Calculated properties

Formula, Symmetry, Case, Method, Shortest distance from Ar to the nearest Ar [Å], Shortest distance from Ar to the nearest Sc [Å], Shortest distance from Ar to the nearest Al [Å], Shortest distance from Sc to the nearest Sc [Å], Shortest distance from Sc to the nearest Al [Å], Shortest distance from Al to the nearest Al [Å]
Al3Sc (scandium trialuminide), Pm-3m, "Ar randomly substituted for Sc, Sc-site fraction 12%, overall site fraction 2.9/100", DFT (PBEsol), 3.99, 4.05, 2.84, 3.97, 2.82, 2.80